Simulation summary

At the r2SCAN+rVV10 level, an As dangling bond (backed by two Ga and one As) near the interface of Al2O3 on As-terminated GaAs(001) (1.6 Å into the GaAs from interface 2, the lower As-terminated (001) face of GaAs against Al2O3, total charge 0, reaction: As• + H2 → As-H + H) (remark: one path at one site in one model; the bonds that change differ from those named; the released atom ends up bonded, not free; not checked against measurements) shows an energy of the transition state relative to the neutral passivated site alone and a free H atom of -2.09 eV and an energy of the final state relative to the neutral passivated site alone and a free H atom of -2.32 eV.